* Na6VH8 [Fm-3m]: r²SCAN quadrupole coupling size (V) 0.015 MHz, highest NQR line (V) 0.003 MHz
* tetragonal ScAl2Sn intermetallic [I4/mmm]: r²SCAN quadrupole coupling size (Al) 0.712 MHz, highest NQR line (Al) 0.214 MHz, field gradient Vzz (Sn) 23.7 ×10²¹ V/m², field gradient's asymmetry (Sn) 0.00
* monoclinic rubidium magnesium vanadium fluoride Rb2MgV3F12 [C2/m]: r2SCAN+U quadrupole coupling size (Mg) 2.85 MHz, highest NQR line (Mg) 0.806 MHz
* trigonal CaTaAsO6 [P-31c]: r²SCAN quadrupole coupling size (Ta) 1622 MHz, highest NQR line (Ta) 348 MHz, field gradient Vzz (As) -0.46 ×10²¹ V/m², field gradient's asymmetry (As) 0.00, quadrupole coupling size (As) 3.45 MHz, highest NQR line (As) 1.72 MHz
* orthorhombic nickel palladium arsenide NiPd2As2 [Ibam]: r²SCAN quadrupole coupling size (As) 29.8 MHz, highest NQR line (As) 15.3 MHz
* NaSCN [Pnma]: r²SCAN quadrupole coupling size (S) 36.9 MHz, highest NQR line (S) 18.5 MHz
* VNi [Pmma]: r²SCAN quadrupole coupling size (Ni) 3.00 MHz, highest NQR line (Ni) 1.69 MHz
* tetragonal zirconium palladium arsenide Zr4PdAs [P4/mcc]: r²SCAN quadrupole coupling size (As) 134 MHz, highest NQR line (As) 67.2 MHz